First-principles data

r²SCAN run on Cr3Te2S2 in C2/m finished: V/N = 22 Å³/atom
Boltzmann equation in r2SCAN run on BaMnTeO6 in P312 (remark: without scattering by spins) finished: maximum-to-minimum directional phonon thermal conductivity ratio at 300 K from the r²SCAN functional = 2.02, r2SCAN phonon thermal conductivity κph in the direction of poorest heat conduction at 300 K = 4.84 W m-1 K-1, average κL at 300 K (BTE, r2SCAN) = 8.14 W m-1 K-1
HSE run on K3GaP2 in Ibam finished: calculated minimum direct band gap = 1.53 eV, calculated band gap with SOC = 1.53 eV, ρ = 2.34 g/cm^3, decomposition energy ΔEd (compound minus competing phases) = 12 meV atom⁻¹
r²SCAN run on HfMgO₃(0001) slab in R3c, #161 (remark: may be polar) finished: specific surface energy = 1.9 J m⁻²